Calculated properties

| crystal | theory | remark | relative energy of the surface-bond-cleaving geometry versus the lowest-lying intact geometry [eV] |
|---|---|---|---|
| supported Co2 cluster on CH3-modified SiO2(101) (α-cristobalite phase, Si-CH3 density 4.9 nm⁻²) | r2SCAN+rVV10 | this method missed its lab check; reactions weren't searched for, so a lower one may exist | -1.30 |